{"formula": "hydroxylated α-Al2O3(0001) (15.3 nm⁻² bridging OH) with 0.7 nm⁻² adsorbed HF", "case": "A = 1.37 nm² per surface cell", "xc": "r²SCAN+rVV10", "remark": "a rebuilt layer, which a real surface needn't reach", "E_HOMO of the slab (vs. vacuum level) [eV]": -5.65, "E_CBM − E_vac of the slab [eV]": -0.60}
{"formula": "gas-phase reaction MoO2(Me-amd)2 → MoO2(Me-amd) + Me-amd", "case": "Me-amd: N,N'-dimethylacetamidinato", "xc": "PBE0-D3(BJ)", "shortest Mo-N bond to the ligand that leaves, measured in the reactant before dissociation [angstrom]": 2.066, "longest Mo-N bond length to the leaving ligand in the reactant [angstrom]": 2.310, "total Wiberg-Mayer bond index to the leaving ligand": 0.89, "Bader charge of the leaving ligand in the reactant [e]": -0.46, "De to unrelaxed fragments [kJ/mol]": 411}
{"formula": "the reaction MoCl2* → MoCl* + Cl* on Si-terminated hexagonal MoSi2(10-11)", "xc": "optB88-vdW//rev-vdW-DF2", "remark": "this method puts whole depositions too far uphill; a bond is so stretched that an adsorbate may be little more than its pieces", "ΔrE for separately adsorbed species [eV]": -0.36}
{"formula": "amorphous InGaZnO_x (In/Ga/Zn molar ratio 4/2/3)", "case": "In atom (bonded to 6 O; 3.76 Å from the defect) at interstitial H (charge -1; as a hydroxyl; nearest metals In at 2.6 Å, In at 2.7 Å, In at 3.0 Å, Zn at 3.0 Å and In at 3.2 Å)", "xc": "r2SCAN", "remark": "such values missed their lab check, which had only other elements; a learned potential made the glass; metals trap two of the electrons, and in HSE06 such forms are almost never as stable as charge +1", "¹¹⁵In C_Q [MHz]": -207, "electric field gradient asymmetry parameter": 0.68}